Simulation summary

- L12 Pt₃In, arsenic substituting for indium, 1 in every 8 substituted: optB88-vdW (remark: doubtful: it includes the strain energy of another functional's geometry) substitution energy 1.4 eV
- FrKAg₂Te₂ (space group No. 164), chlorine substituting for tellurium, 1 in every 8 substituted: AM05 (remark: doubtful: it includes the strain energy of another functional's geometry) substitution energy 0.5 eV
- Hg₃Zn₃SeTe₅ (space group No. 6), gold substituting for mercury (site 3 of 3), 1 in every 6 substituted: r2SCAN+D3(BJ)-ATM substitution energy 0.7 eV
- Ba2Pt4Ga3Sb (space group C222), Pd substituting for Pt (site 1 of 3), 1 in 12: PET-OMAD-S (machine-learned potential) substitution energy 0.1 eV
- In2Al2As3Sb (space group P3m1), Ge substituting for Sb, 1 in 4: r2SCAN substitution energy 0.9 eV
- Ni₃GeS₂Se₂ (space group No. 5), gold substituting for nickel (site 2 of 2), 1 in every 12 substituted: PBEsol substitution energy 1.0 eV
- YScB₄ (space group No. 191), calcium substituting for yttrium, 1 in every 9 substituted: r2SCAN+rVV10 substitution energy 1.3 eV
- Sr2CaZn3Sn4 (space group C222), Ba substituting for Sr, 1 in 6: PET-OMat-S (machine-learned potential) substitution energy -0.2 eV
- RhNiSi2 (space group P4mm), Co substituting for Ni, 1 in 8: MACE-MPA-0 (machine-learned potential) substitution energy 0.1 eV
- FeIr₃ (space group No. 123), palladium substituting for iron, 1 in every 8 substituted: SevenNet-0 (machine-learned potential) substitution energy 0.8 eV
- inverse Heusler Fe₂CoGe, cadmium substituting for germanium, 1 in every 8 substituted: r2SCAN-L (remark: doubtful: it includes the strain energy of another functional's geometry) substitution energy 2.0 eV
- Sc2Rh5GaB2 (space group P4/mbm), Al substituting for B, 1 in 8: HSE06 substitution energy 0.7 eV
- Cu₂CdSiS₂Se₂ (space group No. 5), thallium substituting for cadmium, 1 in every 4 substituted: PBEsol+D3 (remark: doubtful: it includes the strain energy of another functional's geometry) substitution energy 0.9 eV
- Au₄GeSb₃ (space group No. 221), indium substituting for gold (next to 6 Sb), 1 in every 16 substituted: AM05 (remark: doubtful: it includes the strain energy of another functional's geometry) substitution energy 0.2 eV
- BeZnI₄ (space group No. 5), tellurium substituting for iodine, 1 in every 24 substituted: r2SCAN+D3(BJ) substitution energy 1.8 eV
- MoSi2-type Ti2Pd (space group I4/mmm), Y substituting for Pd, 1 in 9: PET-OMat-S (machine-learned potential) substitution energy 2.8 eV
- Sr₂CuO₂Cl (space group No. 166), nitrogen substituting for oxygen, 1 in every 8 substituted: PBEsol substitution energy 4.7 eV
- Ga₄BAs₅ (space group No. 82), germanium substituting for arsenic (next to 4 Ga), 1 in every 15 substituted: TM (remark: doubtful: it includes the strain energy of another functional's geometry) substitution energy 1.3 eV
- Hf₂MnIr (space group No. 225), cobalt substituting for iridium, 1 in every 8 substituted: PBEsol substitution energy 1.3 eV
- B3 MgTe, germanium substituting for tellurium, 1 in every 16 substituted: WC (remark: doubtful: it includes the strain energy of another functional's geometry) substitution energy 3.9 eV
- rhombohedral Bi₂Se₃, iridium substituting for bismuth, 1 in every 14 substituted: LDA (remark: doubtful: it includes the strain energy of another functional's geometry) substitution energy 1.1 eV
- MgHg₂SSe₂ (space group No. 36), indium substituting for mercury, 1 in every 12 substituted: PBEsol (remark: doubtful: it relaxed to a cell whose proportions differ from the given one's by over 8%) substitution energy -0.2 eV
- MgCd₅ZnTe₇ (space group No. 160), chlorine substituting for tellurium (site 5 of 7), 1 in every 21 substituted: MACE-MPA-0+D3(BJ) (machine-learned potential) substitution energy -0.5 eV
- BaSr₂CaTe₄ (space group No. 10), chlorine substituting for tellurium (next to 2 Ba, 1 Ca and 3 Sr), 1 in every 16 substituted: PBEsol substitution energy -0.5 eV